Computed values

cubic Au [Im-3m, cubic], substitutional calcium, 1/32 substitution by r2SCAN meta-GGA → DOS within ~0.4 eV of E_F 0.263 states/eV per atom
monoclinic Nb5Rh [P2/m, monoclinic] by r²SCAN+SOC → DOS within ~0.4 eV of E_F 0.815 states/eV per atom
thortveitite-type In2Ge2O7 [C2/m], Ta substituting for In, 25% Ta by DFT-LDA → theoretical widest band gap in the vicinity of the Fermi level 1.672 eV, theoretical energy gap between occupied and unoccupied states 0.447 eV; vs lab value: undoped In2Ge2O7 (C2/m): band gap = 4.43 eV
monoclinic Ga5AlAs2Sb4 [Pm, monoclinic], neutral antimony vacancy (site 3 of 4), vs. pure elements, 24 atoms/cell by DFT-LDA (remark: doubtful: it includes the strain energy of another functional's geometry) → defect formation enthalpy ΔH_f 2.92 eV
tetragonal ordered Hf0.5Zr0.5Nb2Al4 [P4/mmm, tetragonal] by DFT-LDA → DOS within ~0.4 eV of E_F 0.451 states/eV per atom
tetragonal ordered CdSe0.5Te0.5 [I-42d, tetragonal], (110) surface, 4.4 Å thick film by TASK → theoretical VBM–CBM gap 3.13 eV
monoclinic ordered ZrSe0.5Te0.75S0.75 [Cm, monoclinic] by r²SCAN+D3(BJ) → ρ_calc 5.069 g/cm³, nearest-neighbor distance averaged over all atoms 2.654 Å, a-axis length 13.04 Å, lattice parameter b 7.625 Å, c-axis length 9.208 Å, conventional unit cell angle β 134.2 °
Fe2Rh6B [Fm-3m], Ga substituting for B, 1 in 4 by r2SCAN meta-GGA → substitution energy 4.51 eV